[LAK on r2SCAN geometries] amorphous InGaZnO₄ quenched at 270 K/ps, O atom (bonded to 1 Ga and 2 Zn; 3.30 Å from the defect) at an O vacancy (charge 0; the missing O was bonded to 1 In and 3 Zn; nearest metals In at 1.4 Å, Zn at 1.7 Å, Zn at 2.1 Å, Zn at 2.4 Å and Ga at 3.7 Å) (remark: such values missed their lab check; a learned potential made the glass): quadrupole coupling C_Q of ¹⁷O = 3.13 MHz
[DFT-r2SCAN] a-GaZnO (Ga:Zn = 1:1), O atom (bonded to 1 Ga and 3 Zn; 3.84 Å from the defect) at interstitial H (charge +1; as a hydroxyl; nearest metals Ga at 2.2 Å, Zn at 2.4 Å, Zn at 2.5 Å, Zn at 2.6 Å and Ga at 2.7 Å) (remark: such values missed their lab check; a learned potential made the glass): quadrupole coupling C_Q of ¹⁷O = 2.16 MHz, field-gradient asymmetry η = 0.80
[LAK on r2SCAN geometries] amorphous In-Ga-Zn-O (In:Ga:Zn = 3:1:2), O atom (bonded to 2 In and 2 Zn; 2.89 Å from the defect) at interstitial H (charge -1; as H on metal; nearest metals Zn at 1.6 Å, In at 2.1 Å, Zn at 2.6 Å, Zn at 2.7 Å and Zn at 3.1 Å) (remark: such values missed their lab check; a learned potential made the glass; usually not the lowest form at this charge; the sign means little, as η is near 1): quadrupole coupling C_Q of ¹⁷O = 3.65 MHz
[HSE06 on r2SCAN geometries] amorphous In-Ga-Zn-O (In:Ga:Zn = 1:3:2), O atom (bonded to 1 In, 1 Ga and 1 Zn at 1.85 to 2.17 Å), quenched structure 7, no defects (remark: such values missed their lab check; a learned potential made the glass): quadrupole coupling C_Q of ¹⁷O = 3.52 MHz
[LAK on r2SCAN geometries] amorphous In-Ga-Zn-O (In:Ga:Zn = 5:1:3), O atom (of a hydroxyl; neighbours Zn at 1.96 Å (which has 4 O), In at 2.20 Å (6 O), In at 2.63 Å (6 O); H at 0.997 Å; 1.0 Å from the defect) at interstitial H (charge +1; as a hydroxyl; nearest metals Zn at 2.4 Å, In at 2.5 Å, In at 2.8 Å, In at 3.0 Å and In at 3.1 Å) (remark: such values missed their lab check; a learned potential made the glass; the sign means little, as η is near 1): quadrupole coupling C_Q of ¹⁷O = 4.83 MHz, field-gradient asymmetry η = 0.90